First-principles data

According to transition-state theory on ωB97M-V//PBE0-D3(BJ), the gas-phase reaction GeH3(NCO) → GeH2 + HNCO (remark: not checked against measurements) has a log10 k∞ (s⁻¹) at 200 °C of -14.3, a log10 k∞ (s⁻¹) at 300 °C of -9.4 and a log10 k∞ (s⁻¹) at 400 °C of -6.0.
According to transition-state theory on ωB97M-V//PBE0-D3(BJ), the gas-phase reaction TaF4(NEt2) → TaF4(NHEt) + C2H4 (remark: not checked against measurements) has a log10 k∞ (s⁻¹) at 200 °C of -18.4, a log10 k∞ (s⁻¹) at 300 °C of -12.7 and a log10 k∞ (s⁻¹) at 400 °C of -8.7.
At the transition-state theory on ωB97M(2)//PBE0-D3(BJ) level, the gas-phase reaction Sn(NEt2)4 → SnH(NEt2)3 + EtN=CHMe (remark: not checked against measurements) shows a log10 k∞ (s⁻¹) at 200 °C of -10.5, a log10 k∞ (s⁻¹) at 300 °C of -6.4 and a log10 k∞ (s⁻¹) at 400 °C of -3.4.
According to transition-state theory on PBE0-D3(BJ), the gas-phase reaction GeMe3(NEtMe) → GeMe3(NHMe) + C2H4 (remark: not checked against measurements) has a log10 k∞ (s⁻¹) at 200 °C of -14.9, a log10 k∞ (s⁻¹) at 300 °C of -9.9 and a log10 k∞ (s⁻¹) at 400 °C of -6.5.
According to transition-state theory on PBE0-D3(BJ), the gas-phase reaction BiH2(NH2) → BiH + NH3 (remark: not checked against measurements; the products need a change of spin) has a log10 k∞ (s⁻¹) at 200 °C of -3.1, a log10 k∞ (s⁻¹) at 300 °C of -0.2 and a log10 k∞ (s⁻¹) at 400 °C of 1.8.
At the transition-state theory on PBE0-D3(BJ) level, the gas-phase reaction SiF3(OtBu) → SiF3(OH) + Me2C=CH2 (remark: not checked against measurements) shows a log10 k∞ (s⁻¹) at 200 °C of -7.6, a log10 k∞ (s⁻¹) at 300 °C of -3.8 and a log10 k∞ (s⁻¹) at 400 °C of -1.1.
At the transition-state theory on PBE0-D3(BJ) level, the gas-phase reaction Sn(NHMe)4 → SnH(NHMe)3 + HN=CH2 (remark: not checked against measurements) shows a log10 k∞ (s⁻¹) at 200 °C of -12.1, a log10 k∞ (s⁻¹) at 300 °C of -7.6 and a log10 k∞ (s⁻¹) at 400 °C of -4.5.
According to transition-state theory on PBE0-D3(BJ), the gas-phase reaction SnMe3(OEt) → SnHMe3 + MeCHO (remark: not checked against measurements) has a log10 k∞ (s⁻¹) at 200 °C of -8.7, a log10 k∞ (s⁻¹) at 300 °C of -4.8 and a log10 k∞ (s⁻¹) at 400 °C of -2.1.
According to transition-state theory on ωB97M(2)//PBE0-D3(BJ), the gas-phase reaction GaH3 → GaH + H2 (remark: not checked against measurements) has a log10 k∞ (s⁻¹) at 200 °C of -13.5, a log10 k∞ (s⁻¹) at 300 °C of -8.7 and a log10 k∞ (s⁻¹) at 400 °C of -5.3.
At the transition-state theory on ωB97M(2)//ωB97M-V level, the gas-phase reaction CoHI → Co + HI (remark: not checked against measurements; the saddle lies below the separated products; spin-orbit coupling is treated only roughly) shows a log10 k∞ (s⁻¹) at 200 °C of -9.2, a log10 k∞ (s⁻¹) at 300 °C of -5.3 and a log10 k∞ (s⁻¹) at 400 °C of -2.5.
According to transition-state theory on CCSD(T)//PBE0-D3(BJ), the gas-phase reaction Mo(OMe)5 → MoH(OMe)4 + HCHO (remark: not checked against measurements; the saddle lies below the separated products) has a log10 k∞ (s⁻¹) at 200 °C of -7.5, a log10 k∞ (s⁻¹) at 300 °C of -3.8 and a log10 k∞ (s⁻¹) at 400 °C of -1.3.
At the transition-state theory on r2SCAN-D4//PBE0-D3(BJ) level, the gas-phase reaction In(OiPr) → In(OH) + propene (remark: not checked against measurements) shows a log10 k∞ (s⁻¹) at 200 °C of -14.2, a log10 k∞ (s⁻¹) at 300 °C of -9.3 and a log10 k∞ (s⁻¹) at 400 °C of -5.9.
According to transition-state theory on CCSD(T)//PBE0-D3(BJ), the gas-phase reaction PH2(NiPr2) → PH2(NHiPr) + propene (remark: not checked against measurements) has a log10 k∞ (s⁻¹) at 200 °C of -17.8, a log10 k∞ (s⁻¹) at 300 °C of -12.3 and a log10 k∞ (s⁻¹) at 400 °C of -8.4.
At the transition-state theory on ωB97M-V//PBE0-D3(BJ) level, the gas-phase reaction Sc(NiPr2)3 → ScH(NiPr2)2 + iPrN=CMe2 (remark: not checked against measurements; the saddle lies below the separated products) shows a log10 k∞ (s⁻¹) at 200 °C of 2.6, a log10 k∞ (s⁻¹) at 300 °C of 5.3 and a log10 k∞ (s⁻¹) at 400 °C of 6.5.
At the transition-state theory on PBE0-D3(BJ) level, the gas-phase reaction ZnCl(NHMe) → ZnHCl + HN=CH2 (remark: not checked against measurements) shows a log10 k∞ (s⁻¹) at 200 °C of -7.7, a log10 k∞ (s⁻¹) at 300 °C of -4.1 and a log10 k∞ (s⁻¹) at 400 °C of -1.6.
At the transition-state theory on ωB97M-V//PBE0-D3(BJ) level, the gas-phase reaction In(NMe2)3 → InH(NMe2)2 + MeN=CH2 (remark: not checked against measurements) shows a log10 k∞ (s⁻¹) at 200 °C of -5.0, a log10 k∞ (s⁻¹) at 300 °C of -1.8 and a log10 k∞ (s⁻¹) at 400 °C of 0.5.
According to transition-state theory on r2SCAN-D4//PBE0-D3(BJ), the gas-phase reaction Nb(NtBu)(OiPr)3 → Nb(NtBu)H(OiPr)2 + Me2CO (remark: not checked against measurements; the saddle lies below the separated products) has a log10 k∞ (s⁻¹) at 200 °C of -6.5, a log10 k∞ (s⁻¹) at 300 °C of -2.9 and a log10 k∞ (s⁻¹) at 400 °C of -0.4.
At the transition-state theory on ωB97M-V//PBE0-D3(BJ) level, the gas-phase reaction Ta(OEt)5 → Ta(OH)(OEt)4 + C2H4 (remark: not checked against measurements) shows a log10 k∞ (s⁻¹) at 200 °C of -15.3, a log10 k∞ (s⁻¹) at 300 °C of -10.3 and a log10 k∞ (s⁻¹) at 400 °C of -6.7.
According to transition-state theory on ωB97M-V, the gas-phase reaction BH2(NMe2) → BH3 + MeN=CH2 (remark: not checked against measurements; the saddle lies below the separated products) has a log10 k∞ (s⁻¹) at 200 °C of -11.9, a log10 k∞ (s⁻¹) at 300 °C of -7.4 and a log10 k∞ (s⁻¹) at 400 °C of -4.2.
At the transition-state theory on ωB97M-V//PBE0-D3(BJ) level, the gas-phase reaction HfCp(OtBu)3 → HfCp(OH)(OtBu)2 + Me2C=CH2 (remark: not checked against measurements) shows a log10 k∞ (s⁻¹) at 200 °C of -15.2, a log10 k∞ (s⁻¹) at 300 °C of -10.3 and a log10 k∞ (s⁻¹) at 400 °C of -6.8.
At the transition-state theory on CCSD(T)//PBE0-D3(BJ) level, the gas-phase reaction BH2(NHtBu) → BH2(NH2) + Me2C=CH2 (remark: not checked against measurements) shows a log10 k∞ (s⁻¹) at 200 °C of -23.7, a log10 k∞ (s⁻¹) at 300 °C of -16.9 and a log10 k∞ (s⁻¹) at 400 °C of -12.2.
According to transition-state theory on ωB97M-V//PBE0-D3(BJ), the gas-phase reaction Pb(NEtMe)2 → Pb(NHMe)(NEtMe) + C2H4 (remark: not checked against measurements) has a log10 k∞ (s⁻¹) at 200 °C of -14.5, a log10 k∞ (s⁻¹) at 300 °C of -9.6 and a log10 k∞ (s⁻¹) at 400 °C of -6.1.
At the transition-state theory on r2SCAN-D4//PBE0-D3(BJ) level, the gas-phase reaction SeH(NEt2) → Se + HNEt2 (remark: not checked against measurements; the saddle lies below the separated products; the products need a change of spin) shows a log10 k∞ (s⁻¹) at 200 °C of -0.6, a log10 k∞ (s⁻¹) at 300 °C of 1.8 and a log10 k∞ (s⁻¹) at 400 °C of 3.5.
According to transition-state theory on CCSD(T)//PBE0-D3(BJ), the gas-phase reaction Cu(NEtMe) → Cu(NHMe) + C2H4 (remark: not checked against measurements) has a log10 k∞ (s⁻¹) at 200 °C of -11.5, a log10 k∞ (s⁻¹) at 300 °C of -7.2 and a log10 k∞ (s⁻¹) at 400 °C of -4.1.